{"compound": "NiAl", "space_group": "Pm-3m", "system": "Ru_Ni–O_Ni pair (with O off-center), CsCl-type structure, 108-site supercell, pair separation 4.04 Å, lattice-site separation 2.86 Å, no shared host neighbors, O coordinated by 4 Al and 1 Ni", "method": "r2SCAN meta-GGA", "shortest O-Al interatomic distance [angstrom]": 1.98, "off-center displacement of O [angstrom]": 1.15}